DFT results

Formula; Symmetry; System; Method; Result
MoReSe4; P-6m2, hexagonal; -; optB88-vdW; density of states within about 0.2 eV of the Fermi level 0.560 states/eV per atom
MgBr2; -; 2D sheet; LDA; hole mass (harmonic mean over directions) 1.098 m_e